Calculated properties

## HfRhP (hafnium rhodium phosphide) (No. 216)
PBEsol+DMFT results
largest lasting moment of a d shell in the paramagnet: 0.025 μB
largest instantaneous moment of a d shell: 1.187 μB